WTeO6 in Cmmm, +1.6% biaxial strain in the (100) plane
functional: r²SCAN
CBM effective mass: 0.37 mₑ

C4H12Ge in Pnma, on the lattice of C4H12Si
functional: HSE06+D3(BJ)
CBM effective mass: 0.55 mₑ

C11H20N2S3 in P1
functional: optPBE-vdW
remark: doubtful
CBM effective mass: 5.27 mₑ

C8H8OS2 in P-1, +1.5% biaxial strain in the (001) plane
functional: HSE06+D3(BJ)
CBM effective mass: 4.44 mₑ

As2SO2 in C2, +3% biaxial strain in the (001) plane
functional: HSE06+D3
CBM effective mass: 0.88 mₑ

Sr2CuGaO3S in P4/nmm, +1.8% shear strain between [001] and [110]
functional: HSE
CBM effective mass: 0.30 mₑ

ordered Al0.5Ga0.5N in P3m1, +1.2% uniaxial strain along [0001]
functional: SCAN
CBM effective mass: 0.24 mₑ

B2PN in Pm
functional: rev-vdW-DF2
remark: doubtful
CBM effective mass: 0.55 mₑ

AgAs2BiSe6, sheet, on the lattice of AgP2BiSe6
functional: revTPSS
CBM effective mass: 0.16 mₑ

arsenic(V) chloride in C2/m, at 2 GPa
functional: LDA
CBM effective mass: 0.47 mₑ

rocksaline MgWN2, -1% biaxial strain in the (0001) plane
functional: LDA
CBM effective mass: 0.59 mₑ

CsHSb2MoO9 in P2_1/c
functional: GGA-PBEsol
CBM effective mass: 2.22 mₑ

Ga3Al2N4P in Cm
functional: GGA-PBEsol
CBM effective mass: 0.19 mₑ

wurtzite zinc telluride in P6_3mc, -0.8% biaxial strain in the (10-10) plane
functional: GGA-PBEsol
CBM effective mass: 0.09 mₑ
experimental value: unstrained ZnTe (F-43m): electron mass 0.12 m_e (weighted average over directions)

ordered Ta1.5Nb0.5O5 in Cm, +1.6% biaxial strain in the (001) plane, other dimensions held
functional: vdW-DF-cx
remark: doubtful
CBM effective mass: 0.42 mₑ

CH3Cl in P2_1/c, at 4 GPa
functional: rVV10
CBM effective mass: 1.32 mₑ

ordered Sc0.6In0.4N in Immm
functional: LDA (VWN)
CBM effective mass: 0.30 mₑ

CsBaBi intermetallic in P4/nmm, at 3 GPa
functional: GGA-PBEsol
remark: doubtful
CBM effective mass: 0.91 mₑ

ordered In0.75Ga0.25S in P3m1, on the lattice of In3GaSe4
functional: rev-vdW-DF2
CBM effective mass: 0.15 mₑ

In2Al3BN6 in R3
functional: SCAN+rVV10
CBM effective mass: 0.29 mₑ

C2As2F12N2Te4 in P21/c, at 1 GPa
functional: r2SCAN+D4
CBM effective mass: 1.99 mₑ

Rn in Fm-3m
functional: r2SCAN+D3(BJ)
CBM effective mass: 0.32 mₑ

ordered HfGe0.5Si0.5O4 in P-4m2
functional: mBJ
CBM effective mass: 0.70 mₑ

Bi2SO5 in P1
functional: HSE
CBM effective mass: 0.74 mₑ

Mg2Cd4Se5S in P1, on the lattice of Mg2Hg4Se5S
functional: GGA-PBEsol
CBM effective mass: 0.11 mₑ

NaScTi2O6 (sodium scandium titanium oxide) in R3, on the lattice of NaScPb2O6
functional: WC
remark: doubtful
CBM effective mass: 2.80 mₑ

C2H12B2N2 in P2_1/c
functional: HSE
remark: doubtful
CBM effective mass: 1.23 mₑ

ordered Mg0.25Cd0.5Zn0.25Se in P1
functional: r²SCAN
CBM effective mass: 0.14 mₑ

Sr2Nb2O7 in Cmc21, -3% uniaxial strain along [100], other dimensions held
functional: r²SCAN
CBM effective mass: 1.17 mₑ

NbSeSH in R3m, -4.5% uniaxial strain along [11-20], other dimensions held
functional: AM05
remark: doubtful
CBM effective mass: 0.59 mₑ

RbCrTeO6 in P312, at 5 GPa
functional: GGA-PBEsol
remark: doubtful: the gap is so narrow that the bands may be inverted
CBM effective mass: 0.80 mₑ

MgZn3Te4 in P-4m2
functional: r²SCAN
CBM effective mass: 0.13 mₑ